At the r2SCAN level, KAlSiO4 in I-4 shows a softest optical mode frequency at q = 0 (negative if unstable) of 77.76 cm-1, an average high-frequency dielectric constant of 2.260, a directionally averaged long-wavelength refractive index of 1.503 and an optical birefringence (extraordinary minus ordinary) of -0.003. Experiment gives KAlSiO4 (kaliophilite) a refractive index of 1.532 (at 589 nm, single tabulated index). Experiment gives KAlSiO4 (kalsilite, P63) a size of the birefringence of 0.005 (at 589 nm).